We ran vdW-DF on AgHfTi (space group P4/mmm) (remark: doubtful: it includes the strain energy of another functional's geometry) and found that its relative energy E_rel (reference: I4mm structure) is 3.20 meV per atom.
When NbSbTi (space group I4/mmm) is calculated with WC (remark: doubtful: it includes the strain energy of another functional's geometry), the relative energy E_rel (reference: I4mm structure) is -59.69 meV per atom.